Simulation summary

When the reaction Al-O + HF → Al-F + H-O of one molecule with one Al-O bond in MgAl$_2$O$_4$ (amorphous) (one typical scissile bond of 1.73 Å, first coordination shell of the attacked Al: 4 O, of the leaving O: 2 Al, 2 Mg at 118°, 127° and 130° from the bond) is calculated with PBE0-D3(BJ) on r²SCAN+rVV10 geometries (remark: the same calculation in r2SCAN+rVV10 missed its lab check on reaction energies; a learned potential made the glass; other bonds change too; the search is unsure in glasses with a metal; the molecule falls apart with no barrier; the attacked bond doesn't fully break), the E(product) − E(empty glass) − E(free molecule) is -0.46 eV. When the reaction Ti(CH2)(CH3)Cp2* → Ti(CH3)Cp2* + CH2* on Si-terminated TiSi(210) (axes b < c < a) is calculated with r²SCAN+rVV10//rev-vdW-DF2 (remark: this method puts whole depositions too far uphill), the energy of reaction with all species adsorbed separately is -0.09 eV. We ran r²SCAN on r²SCAN+rVV10 geometries on the reaction Ti-O + HCl → Ti-Cl + H-O of one molecule with one Ti-O bond in TiO$_2$ (amorphous) (representative scissile bond of 2.02 Å, attacked Ti center 6-fold coordinated by O, departing O 3-fold by Ti, angled 101° and 138° from that bond) (remark: the same calculation in r2SCAN+rVV10 missed its lab check on reaction energies; a learned potential made the glass; other bonds change too; the search is unsure in glasses with a metal; the molecule splits at another bond first; the attacked bond doesn't fully break) and found that its E(product) − E(empty glass) − E(free molecule) is 1.45 eV. We ran rev-vdW-DF2 on the dissociation of adsorbed CH$_2$CCH$_2$ into adsorbed CH$_2$CCH and H on the Hf/N-terminated HfN(100) surface (remark: not checked against measurements) and found that its energy of reaction with all species adsorbed separately is 0.19 eV. When the reaction Sc(Cp)* → Sc(cyclo[CCHCHCHCH])* + H* on Al/Sc-terminated Al3Sc(111) precovered with 6.9 Sc per nm² (slab area 1.16 × 10⁻¹⁴ cm² per cell) is calculated with optB88-vdW//rev-vdW-DF2 (remark: this method puts whole depositions too far uphill; the program warned about an electronic state), the energy of reaction with all species adsorbed separately is -0.90 eV. When the reaction Ni(tmeda)Cl2* → NiCl2* + tmeda* on Al-terminated Ni2Al3(10-11) (tmeda: tetramethylethylenediamine) is calculated with RPBE//rev-vdW-DF2 (remark: this method puts whole depositions too far uphill; may be bound too weakly, as this method favours another spin), the energy of reaction with all species adsorbed separately is -0.37 eV. When the elementary step CH$_3$CHCHCH$_2$* + * → CH$_2$CHCHCH$_2$* + H* on Rh(100) is calculated with r²SCAN+rVV10//rev-vdW-DF2 (remark: not checked against measurements), the energy of reaction with all species adsorbed separately is -0.51 eV. When the reaction Zn(C2H5)2* + WF6* → Zn(C2H5)2F* + WF5* on W(110) is calculated with r²SCAN+rVV10//rev-vdW-DF2 (remark: this method puts whole depositions too far uphill; an adsorbed state has a lower form, perhaps behind a barrier; an adsorbate has partly split), the energy of reaction with all species adsorbed separately is -1.92 eV. When Me-amd release from adsorbed SiH$_2$N(C(CH$_3$)(NCH$_3$))(CH$_3$) to give adsorbed Me-amd and adsorbed SiH$_2$ on Ni/Si-terminated NiSi(010) (axes b < a < c) (Me-amd: N,N'-dimethylacetamidinate) is calculated with RPBE//rev-vdW-DF2 (remark: not checked against measurements), the energy of reaction with all species adsorbed separately is -1.07 eV. We ran r²SCAN+rVV10 on the reaction SiH2(g) → SiH2* (addition to dangling bonds; one Si atom bonds to the bare site) at a bare C atom on otherwise H-covered diamond(001)-2×1 (a neighbouring C bears H, 1.01 nm² cell) (remark: not checked against measurements; a structure isn't fully relaxed) and found that its E$_{rxn}$ (product vs. separated reactants) is -3.06 eV. We ran RPBE//r²SCAN+rVV10 on the etch step SOCl2(g) → 2 Cl (each on 1 Si) + SO (on 1 C and 1 Si) (SOCl2 breaking its S-Cl bond) on unpassivated 4H-SiC(11$\bar{2}$0) (periodic surface cell, 1.07 nm² in area) (remark: not checked against measurements) and found that its product energy with respect to the separated reactants is -2.39 eV. When the etch step (*Br)(*SbH)GaBr2 → the surface without it + GaBr3(g) (GaBr3 leaving; once the site has reacted with 3 HBr) on clean GaSb(110) surface (periodic surface cell, 1.58 nm² in area) is calculated with r²SCAN+rVV10 (remark: not checked against measurements), the ΔE$_{rxn}$ including desorption of the products is 1.47 eV. When the reaction O-H* + HfCl4 → O-HfCl3* + HCl (first ligand exchange) on hydroxylated m-HfO$_2$($\bar{1}$11) (2.3 terminal OH, 2.3 bridging OH and 2.3 H$_2$O nm⁻²) (simulation box cross-sectional area: 1.31 nm2) is calculated with RPBE//r²SCAN+rVV10 (remark: not checked against measurements; other bonds change too), the overall reaction energy ΔE (isolated reactants → isolated products) is 0.31 eV. We ran optB88-vdW//rev-vdW-DF2 on the reaction SiI3* → SiI2* + I* on Si/Ti-terminated Ti5Si3(0001) (remark: not checked against measurements; the program warned about an electronic state) and found that its energy of reaction with all species adsorbed separately is -1.46 eV. When HCO(ads) → CH(ads) + O(ads) on Al/Cu-terminated θ-CuAl$_2$(101) is calculated with optB88-vdW//rev-vdW-DF2 (remark: not checked against measurements; the surface itself rearranges), the energy of reaction with all species adsorbed separately is -1.66 eV. We ran RPBE//rev-vdW-DF2 on the reaction Ir(MeCp)(chd)* → Ir(cyclo[C(CH2)CHCHCHCH])(chd)* + H* on Ir(100) (chd: 1,3-cyclohexadiene) (remark: this method puts whole depositions too far uphill; an adsorbate's ring lies on the surface, and has nearly left its metal) and found that its energy of reaction with all species adsorbed separately is -0.93 eV. We ran optB88-vdW//rev-vdW-DF2 on the reaction Ta(CH3)(NH)Cl* → Ta(CH3)Cl* + NH* on N-terminated ε-TaN(10-11) (remark: this method puts whole depositions too far uphill) and found that its energy of reaction with all species adsorbed separately is 0.48 eV. We ran HSE06-D3(BJ)//r²SCAN+rVV10 with a ωB97M-V cluster correction on the etch step (*Ge)2(*GeH)Ge• + F2(g) → (*Ge)2(*GeH)GeF + F(g) (the dangling bond taking F from F2) on Ge(100)-2×1 with the dangling bond of every dimer atom saturated by one H (simulation box with 1.28 nm² in-plane area) (remark: not checked against measurements; other bonds change too) and found that its overall reaction energy (isolated reactants to isolated products) is -3.31 eV, its reaction energy from separated reactants to adsorbed products is -6.61 eV and its E$_{des}$ of the gaseous product is 3.30 eV. We ran RPBE//rev-vdW-DF2 on *SiBrCl → *SiBr + *Cl on Mo$_5$Si$_3$(110) (Si-terminated) (remark: not checked against measurements) and found that its energy of reaction with all species adsorbed separately is -0.25 eV. We ran optB88-vdW//rev-vdW-DF2 on the elementary step H$_2$(ads) + Br(ads) → HBr(ads) + H(ads) on Mo/Si-terminated tetragonal MoSi$_2$(110) (remark: not checked against measurements) and found that its energy of reaction with all species adsorbed separately is 1.40 eV. When the reaction Si-N + CH3OH → Si-OCH3 + H-N of one molecule with one Si-N bond in amorphous SiBCN with 8 at.% H (Si$_{28}$B$_{24}$N$_{54}$C$_8$H$_{10}$ model) (local geometry of one site picked for low-energy transition and final states: 1.84 Å bond from the attacked Si (4 N ligands) to the leaving N (bound to 3 Si, angles to the bond 108° and 129°)) is calculated with rev-vdW-DF2 on r²SCAN+rVV10 geometries (remark: the same calculation in r2SCAN+rVV10 missed its lab check on reaction energies; the glass is a bond-switching model; this glass's gap and easiest reactions may be those of defects), the E(product) − E(empty glass) − E(free molecule) is -1.91 eV. When the etch step (*N)(*O)2Si(OH) + H2O(g) → (*N)(*O)Si(OH)2 + *OH (H2O breaking the Si-O back bond) on amorphous Si$_2$N$_2$O with 1.7 × 10¹⁴ NH$_2$/cm², 3.4 × 10¹⁴ OH/cm² and 3.4 × 10¹⁴ NH/cm² (Si site with initial Si-O bond lengths of 1.62, 1.63 and 1.63 Å and Si-N of 1.71 Å, cleavage of the 1.63 Å bond, 1.18 nm² surface cell) is calculated with HSE06-D3(BJ)//r²SCAN+rVV10 (remark: not checked against measurements; its edge-sharing tetrahedra may be unusually reactive; one patch of a glass that a learned potential made; one site of one small amorphous model; the surface is metastable, as it has a lower form), the energy of reaction (infinitely separated reactants to product) is 0.41 eV. We ran RPBE//rev-vdW-DF2 on the surface reaction Mo(acac)2(ads) + H(ads) → Mo(acac)(ads) + Hacac(ads) on Mo(111) (Hacac: acetylacetone (enol), acac: acetylacetonate) (remark: this method puts whole depositions too far uphill) and found that its energy of reaction with all species adsorbed separately is 0.88 eV. We ran rev-vdW-DF2 on the surface reaction Co(PF$_3$)$_2$_ads → Co(PF$_3$)_ads + PF$_3$_ads at the Co/Si-terminated (110) surface of CoSi$_2$ (remark: this method puts whole depositions too far uphill) and found that its energy of reaction with all species adsorbed separately is -1.62 eV. When the surface reaction Al(C$_2$H$_5$)Cl$_2$* → Al(C$_2$H$_5$)Cl* + Cl* on aluminum-terminated D023-ZrAl$_3$(110) is calculated with rev-vdW-DF2 (remark: this method puts whole depositions too far uphill), the energy of reaction with all species adsorbed separately is 0.01 eV. When the elementary step Al(Me-amd)(CH$_3$)$_2$* → Al(CH$_3$)$_2$* + Me-amd* on the Co(0001) surface (Me-amd: N,N'-dimethylacetamidinate) is calculated with optB88-vdW//rev-vdW-DF2 (remark: this method puts whole depositions too far uphill), the energy of reaction with all species adsorbed separately is 0.43 eV. When the ligand transfer F* + SiI(CH3)3 → I* + SiF(CH3)3, which hands I to the added Al atom (originally bonded to 5 F) on defective α-AlF$_3$(01$\bar{1}$2) surface with one AlF$_3$ added as an ad-unit (periodic surface cell, 1.92 nm² in area) is calculated with r²SCAN+rVV10 (remark: not checked against measurements; the product has a lower form), the overall reaction energy, separated reactants to separated products is 0.88 eV and the energy change on desorption of the gaseous product is 1.56 eV. When the etch step (*NH)Si(CH3)3 + HCl(g) → *NH2 + SiCl(CH3)3(g) (HCl breaking the last Si-N back bond) on α-cristobalite SiO$_2$(101) surface with 4.9 single silanols/nm² (simulation box with 1.63 nm² in-plane area) is calculated with HSE06-D3(BJ)//r²SCAN+rVV10 (remark: not checked against measurements), the overall reaction energy (isolated reactants to isolated products) is -0.24 eV, the reaction energy from separated reactants to adsorbed products is -0.76 eV and the E$_{des}$ of the gaseous product is 0.52 eV. When scission of a ring bond in cyclo[CCCHCH$_2$CHCCHCH]*, yielding CCHCH$_2$CHCCHCHC*, on Pt(111) is calculated with rev-vdW-DF2 (remark: not checked against measurements), the energy of reaction with all species adsorbed separately is -0.67 eV. We ran PBE0-D3(BJ) on r²SCAN+rVV10 geometries on the reaction In-O + NH3 → In-NH2 + H-O of one molecule with one In-O bond in amorphous In2O3 (lowest found in a search over such bonds) (remark: the same calculation in r2SCAN+rVV10 missed its lab check on reaction energies; a learned potential made the glass; the search is unsure in glasses with a metal) and found that its E(product) − E(empty glass) − E(free molecule) is -0.28 eV. We ran optB88-vdW//rev-vdW-DF2 on the reaction N2H4* → 2 NH2* on Ru(0001) precovered with 2.0 tmm per nm² (1.02 nm² cell, tmm: trimethylenemethane) (remark: not checked against measurements) and found that its energy of reaction with all species adsorbed separately is -1.86 eV. We ran PBE0-D3(BJ) on r²SCAN+rVV10 geometries on the reaction Si-N + H2 → Si-H + H-N of one molecule with one Si-N bond in hydrogenated amorphous silicon carbonitride (SiCN:H) with 21% H (modelled as Si46N32C26H28) (at one 1.81 Å bond picked as typical, with the attacked Si bonded to 3 N and 1 C, and the leaving N to 3 Si at angles of 113° and 121° to the bond) (remark: the same calculation in r2SCAN+rVV10 missed its lab check on reaction energies; the glass is a bond-switching model; other bonds change too; this glass's gap and easiest reactions may be those of defects) and found that its E(product) − E(empty glass) − E(free molecule) is 0.78 eV.